Calculated properties

monoclinic zirconium(IV) oxide, N–Ca complex (N_O–Ca_Zr), charge +2, spin 1/2, on the O site with 3 Zr at a mean 2.09 Å, about C1 symmetry, nucleus: Zr with 7 O at 2.04 to 2.49 Å, 3.41 Å from the atom with the most spin by PBEsol on HSE06 geometries (remark: the isotropic part is numerically unsure by about 3 MHz; the isotropic part lacks core polarization) → isotropic ⁹¹Zr hyperfine coupling a -8.76 MHz
zirconium(IV) silicate (space group I41/amd), La–La complex (La_Zr–La_Zr), charge -1, spin 1/2, about Cs symmetry, nucleus: Zr with 8 O at 2.08 to 2.32 Å, 4.53 Å from the atom with the most spin by PBEsol on HSE06 geometries (remark: the isotropic part is numerically unsure by about 3 MHz; the isotropic part lacks core polarization) → isotropic ⁹¹Zr hyperfine coupling a -0.53 MHz
HfZrO4 (space group Pc), Si on Hf's site next to Sr on Hf's site, polar orthorhombic phase, Hf and Zr in alternate (001) planes, charge -1, spin 1/2, about C1 symmetry, nucleus: Zr with 7 O at 2.05 to 2.27 Å, 2.27 Å from the atom with the most spin by DD-PBE0 on HSE06 geometries (remark: this charge is never the stable one; the isotropic part is numerically unsure by about 3 MHz; the isotropic part lacks core polarization) → isotropic ⁹¹Zr hyperfine coupling a 9.81 MHz